Computed values

Formula & Space group & Functional & Result \\
\hline
Zr2ON2 & Cc & r2SCAN meta-GGA & avg. Bader charge (Zr) 2.45 e; avg. Bader charge (O) -1.40 e; avg. Bader charge (N) -1.75 e \\
Au$_2$Hf$_2$Mg & P4/mbm & r2SCAN meta-GGA & optical absorption per unit volume of a small spherical particle in water between 400 and 700 nm 17 μm²/μm³; optical absorption per unit volume of a small spherical particle in water between 700 and 1350 nm 4.6 μm²/μm³ \\